{"compound": "RbBiBr4", "space_group": "C2/c", "method": "r2SCAN+rVV10 shifted to the HSE06 gap", "refractive index at 589 nm (at 31° from c)": 2.04, "refractive index at 589 nm (at 49° from a)": 2.08, "refractive index at 589 nm (along b)": 2.09}